Simulation summary

At the r2SCAN level, the (20-1) facet of grossite CaAl4O7 (Al termination above 2 O) shows an energy of occupied surface states above the valence band maximum of 1.25 eV, a lowest empty surface level below the bottom of the conduction band of 0.12 eV and a direction-averaged surface stress (tensile positive) of 0.8 N/m. According to r2SCAN, the (010) facet of Ga2Ge2O7 in C2/m (Ga termination above 2 O) has an energy of occupied surface states above the valence band maximum of 0.39 eV and a direction-averaged surface stress (tensile positive) of 0.6 N/m. At the r2SCAN level, the (101) surface of beta-Li2TiO3 in C2/c (ending in Li2TiO3 over Li2TiO3) shows an energy of occupied surface states above the valence band maximum of 0.24 eV and a direction-averaged surface stress (tensile positive) of 1.8 N/m. According to r2SCAN, the (0001) surface of SrBi2O6 in P-31m (ending in half a plane of Sr over 3 O) has an energy of occupied surface states above the valence band maximum of 0.13 eV and a direction-averaged surface stress (tensile positive) of -1.1 N/m.